First-principles data

Li2IrI3Br3 (space group P1) by MACE-MPA-0 (machine-learned potential) (remark: doubtful: it includes the strain energy of another functional's geometry) => E_f -0.84 eV per atom
Cs2SbSnH (space group #2), neutral antimony self-interstitial, 30-atom supercell, elemental reference states by HSE (remark: doubtful: it includes the strain energy of another functional's geometry) => defect formation energy 0.85 eV
MoTe2 (molybdenum(IV) telluride) (space group #187), 2D slab, 1 monolayer by rVV10 => ionisation energy 5.01 eV [experiment: MoTe2 (P63/mmc): ionisation energy 4.9 eV ((0001) face, photoemission)]
PtPd9Sn2 (space group #123), indium replacing tin, 1 out of 4 by HSE => DOS near E_F (about ±0.4 eV) 0.520 states/eV per atom